Computed values

Task: estimate the DFT (LDA) result for Ag2ZnCl4 (space group I-4).
Answer: theoretical band gap 1.82 eV

Task: estimate the r²SCAN+SOC result for tetragonal Ir1 La1 P1 (space group I4<sub>1</sub>md, No. 109).
Answer: density of states within about 0.2 eV of the Fermi level 0.592 states/eV per atom